Compound	Symmetry	Case	Theory	Remark	Result
Si: silicon with 1 Pd and 2 H added, and 1 Si removed, in charge state −1, structure e3d7f9	-	-	our DFT code (PBEsol)	-	net change in energy since the start -1.94 eV
CsPt2Ga	R-3m	(0001) surface	DFT-PBE	-	work function φ 1.40 eV
MoS₂–WS₂ alloy (10% WS₂) doped with Ta to 10^20.7 cm⁻³, grown at 1100 °C, anion share 0.75 and a hydrogen partial pressure of 10^−2 bar, with a post-growth anneal at 500 °C	-	-	VASP (PBEsol)	hydrogen from H2 or its compound with the anion, whichever gives it the lower chemical potential	base-10 logarithm of the hole concentration per cm³ 20.70; acceptor level measured from the valence-band edge 0.0992 eV; log10 of the solubility limit in cm⁻³ 21.02; supersaturation Δμ -0.271 eV
SnSe doped to 10^19 cm⁻³ with sodium and grown at 700 °C with the anion chemical potential a fraction 1 of the way from the anion-poor to the anion-rich limit	-	-	VASP (PBEsol with hybrid band edges)	-	base-10 logarithm of the hole concentration per cm³ 19.78; log10 of the compensating charge density in e/cm³ 15.97; supersaturation Δμ -0.457 eV